Simulation summary

According to r2SCAN, an additional H atom in a-Ir45Ta55 (in one cell, at the highest saddle of the easiest endless path, with nearby atoms Ta 1.80, Ta 1.80, Ta 1.83 Å away) (remark: a learned potential made the glass) has an imaginary vibrational frequency of H in the fixed host (lowest of three modes) of 443 cm⁻¹, a ν_2 of H (fixed host, ν_1 ≤ ν_2 ≤ ν_3) of 1712 cm^-1 and a highest of the three H vibrational frequencies with host atoms fixed of 1857 cm^-1.